Computed values

At the r2SCAN+rVV10 level, CeFe3CoGe in P3m1 shows a density ρ of 7.98 g/cm³, an energy relative to competing phases of 278 meV atom⁻¹, a cohesive energy of the solid of 4.78 eV/atom and an electronic DOS g(E<sub>F</sub>) of 0.86 per eV per atom. According to r2SCAN, ZnNbF<sub>6</sub> in I4/m, tetragonal has an atomic volume of 13.8 Å³ per atom. At the r2SCAN level, Pa2CoC2 in I4/mmm shows a formation energy from the elements of -0.48 eV/atom. At the r2SCAN+U level, Y4FeTaO10 in Pmc21 shows an atomic volume of 13.2 Å³ per atom.